First-principles data

compound, symmetry, method, enthalpy of formation [eV per atom], measured
indium titanium nitride InTi3N3, No. 129, DFT-r2SCAN, -1.63, -
tungsten oxide WO2, No. 62, DFT-r2SCAN, -1.89, WO2 (P21/c): formation enthalpy -589.5 kJ/mol (298.15 K)
cesium potassium cobalt hydride CsKCoH3, No. 12, DFT-r2SCAN, -0.04, -
B3N3Sb2Te3, No. 150, r2SCAN+rVV10, -0.81, -
niobium nickel silicide Nb3NiSi2, No. 62, DFT-r2SCAN, -0.71, -
bismuth copper oxide BiCu4O3, No. 2, r2SCAN+rVV10, -0.66, -
CsSb2Cl7, Pnma, DFT-r2SCAN, -1.30, -
AgLaO5Sb2, No. 2, r2SCAN+rVV10, -1.86, -